Simulation summary

PbGe3O8 (space group Immm) by PBE -> excess enthalpy over a mechanical mixture of P42/mnm PbO2 and P42/mnm GeO2 83.40 meV atom⁻¹